Computed values

Li2InGaO4 (I-4), at 6 GPa by GGA-PBEsol => volume 11.0 Å³ per atom
TaNb3V2C3 (P3m1) by PET-MAD-S 1.6 (machine-learned potential) => volume 13.0 Å³ per atom
V2Co3 (I4/mmm) by SevenNet-l3i5 (machine-learned potential) => volume 11.4 Å³ per atom
In4PSb3 (R3m) by GGA-PBEsol => volume 32.2 Å³ per atom